DFT results

NH2/NH-terminated amorphous Si3N4 (4.3 NH2/nm², 4.3 NH/nm²), reaction N-H* + Hf(MeCp)2Me(OMe) → N-Hf(MeCp)2Me* + MeOH (Hf(MeCp)2Me(OMe) = methoxo(methyl)bis(methylcyclopentadienyl)hafnium) at a full inhibitor layer of acetic acid (bound by AcOH + NH2* → C2H3O2* + NH3; 4.3 per nm²), lateral cell area 1.16 nm², under 10 Pa of gas; transition-state theory on rev-vdW-DF2//r²SCAN+rVV10 (remark: not checked against measurements; a spectator ligand has slipped on or left its metal; its edge-sharing tetrahedra may be unusually reactive; one patch of a glass that a learned potential made; the slab has a lower form; with estimated vibrations); Arrhenius E_a of the reaction from the adsorbed state at 250 °C: 2.45 eV; log10 of the rate constant from the adsorbed state in s⁻¹ at 250 °C: -13.7; log10 k_r (reverse reaction, k_r in s⁻¹) at 250 °C: 10.4; log10 of the reactive sticking probability at 250 °C: -26.4
amorphous HfO2 with 6.7 OH per nm², reaction O-H* + Ru(EtCp)2 → O-Ru(EtCp)* + EtCpH (Ru(EtCp)2 = bis(ethylcyclopentadienyl)ruthenium) at a full inhibitor layer of bis(dimethylamino)dimethylsilane (bound by SiMe2(NMe2)2 + H* → SiC4H12N* + C2H7N; 1.7 per nm²), 1.19 nm² cell, gas at 10 Pa; transition-state theory on rev-vdW-DF2//r²SCAN+rVV10 (remark: not checked against measurements; a surface atom is drawn up, over an unknown barrier; an unconfirmed saddle; one patch of a glass that a learned potential made; with estimated vibrations); Arrhenius E_a of the reaction from the adsorbed state at 250 °C: 3.65 eV; log10 of the rate constant from the adsorbed state in s⁻¹ at 250 °C: -22.7; log10 k_r (reverse reaction, k_r in s⁻¹) at 250 °C: 7.8; log10 of the reactive sticking probability at 250 °C: -35.5
Cu (111), bare, reaction [C6H4S]H* + RuO4 → [C6H4S]ORuO2(OH)* at a full inhibitor layer of benzenethiol (bound by PhSH → C6H5S* + ½ H2; 5.4 per nm²), lateral cell area 1.48 nm², under 10 Pa of gas; transition-state theory on r²SCAN+rVV10 (remark: not checked against measurements; the adsorbed precursor is ionized, so this holds only at about one per cell; with estimated vibrations); Arrhenius E_a of the reaction from the adsorbed state at 250 °C: 0.96 eV; log10(ν / s⁻¹) of the reaction out of the adsorbed state at 250 °C: 11.6; log10 of the rate constant from the adsorbed state in s⁻¹ at 250 °C: 2.3
methylated amorphous SiO2 as a model for SiOCH, with 2.8 Si–CH3 nm⁻² and 1.4 OH nm⁻², reaction OH* + aniline → NHPh* + H2O, lateral cell area 1.45 nm², under 10 Pa of gas; transition-state theory on HSE06-D3(BJ)//r²SCAN+rVV10 (remark: r2SCAN+rVV10 missed its lab check on sticking probabilities; one patch of a glass that a learned potential made; the slab may have a lower form; with estimated vibrations); Arrhenius E_a of the reaction from the adsorbed state at 250 °C: 1.73 eV; log10 of the rate constant from the adsorbed state in s⁻¹ at 250 °C: -4.8; log10 k_r (reverse reaction, k_r in s⁻¹) at 250 °C: 2.5; log10 of the reactive sticking probability at 250 °C: -13.3
bare W(110), reaction MoCl5 → MoCl4* + Cl* at a full inhibitor layer of diethyl disulfide (bound by Et2S2 → 2 C2H5S*; 2.7 per nm²), less one molecule per cell,, 1.48 nm² cell, gas at 10 Pa; transition-state theory on r²SCAN+rVV10 (remark: not checked against measurements; from a constrained structure, not a true saddle; the inhibitors move aside, over an unknown barrier; with estimated vibrations); Arrhenius E_a of the reaction from the adsorbed state at 400 °C: 0.59 eV; log10(ν / s⁻¹) of the reaction out of the adsorbed state at 400 °C: 13.2; log10 of the rate constant from the adsorbed state in s⁻¹ at 400 °C: 8.8; log10 k_r (reverse reaction, k_r in s⁻¹) at 400 °C: 12.2; log10 of the site-normalised forward rate (s⁻¹) at 400 °C, reverse step neglected: 4.1
TiN (100), bare, reaction Mo(PhEt)2 → Mo(PhEt)* + PhEt* (Mo(PhEt)2 = bis(ethylbenzene)molybdenum) at a full inhibitor layer of acetic acid (bound by AcOH → C2H3O2* + ½ H2; 5.6 per nm²), less one molecule per cell,, lateral cell area 1.78 nm², under 10 Pa of gas; transition-state theory on rev-vdW-DF2//r²SCAN+rVV10 (remark: not checked against measurements; a spectator ligand has slipped on or left its metal; from a constrained structure, not a true saddle; with estimated vibrations); Arrhenius E_a of the reaction from the adsorbed state at 250 °C: 2.80 eV; log10 of the rate constant from the adsorbed state in s⁻¹ at 250 °C: -14.1; log10 k_r (reverse reaction, k_r in s⁻¹) at 250 °C: -15.2; log10 of the reactive sticking probability at 250 °C: -25.6
amorphous Al2O3 with 7.2 OH per 100 Å² of surface, reaction O-H* + AsH3 → O-AsH2* + H2, lateral cell area 1.11 nm², under 10 Pa of gas; transition-state theory on optB88-vdW//r²SCAN+rVV10 (remark: r2SCAN+rVV10 missed its lab check on sticking probabilities; a lower path may exist; one patch of a glass that a learned potential made; the slab has a lower form); Arrhenius E_a of the reaction from the adsorbed state at 250 °C: 1.66 eV; log10 of the rate constant from the adsorbed state in s⁻¹ at 250 °C: -4.9; log10 of the reactive sticking probability at 250 °C: -16.9
Mo (110), bare, reaction triazole → C2H3N3* (with its ring open; triazole = 1,2,4-triazole), lateral cell area 1.12 nm², under 10 Pa of gas; transition-state theory on r²SCAN+rVV10 (remark: this method missed its lab check on sticking probabilities); Arrhenius E_a of the reaction from the adsorbed state at 250 °C: 0.32 eV; log10(ν / s⁻¹) of the reaction out of the adsorbed state at 250 °C: 13.3; log10 of the rate constant from the adsorbed state in s⁻¹ at 250 °C: 10.2; log10 k_r (reverse reaction, k_r in s⁻¹) at 250 °C: -10.3; log10 of the reactive sticking probability at 250 °C: 0.0
Ru (0001), bare, reaction Ru(tmm)(CO)3 → C7H5O3Ru* + H* (by C-H scission; Ru(tmm)(CO)3 = tricarbonyl(trimethylenemethane)ruthenium) at a full inhibitor layer of trimethoxy(propyl)silane (bound by Si(nPr)(OMe)3 → SiC6H15O3* + ½ H2; 1.9 per nm²), lateral cell area 1.57 nm², under 10 Pa of gas; transition-state theory on r²SCAN+rVV10 (remark: not checked against measurements; an unconfirmed saddle; the inhibitors move aside, over an unknown barrier; with estimated vibrations); Arrhenius E_a of the reaction from the adsorbed state at 250 °C: 0.55 eV; log10(ν / s⁻¹) of the reaction out of the adsorbed state at 250 °C: 12.5; log10 of the rate constant from the adsorbed state in s⁻¹ at 250 °C: 7.2; log10 k_r (reverse reaction, k_r in s⁻¹) at 250 °C: 6.0; log10 of the reactive sticking probability at 250 °C: -6.2
(2×1)-reconstructed Si(100) with each dimer capped by one OH and one H (OH groups all on the same side of the row), reaction OH* + aniline → NHPh* + H2O, lateral cell area 1.18 nm², under 10 Pa of gas; transition-state theory on r²SCAN+rVV10 (remark: this method missed its lab check on sticking probabilities; with estimated vibrations); Arrhenius E_a of the reaction from the adsorbed state at 250 °C: 1.51 eV; log10(ν / s⁻¹) of the reaction out of the adsorbed state at 250 °C: 12.0; log10 of the rate constant from the adsorbed state in s⁻¹ at 250 °C: -2.5; log10 k_r (reverse reaction, k_r in s⁻¹) at 250 °C: 2.0; log10 of the reactive sticking probability at 250 °C: -13.9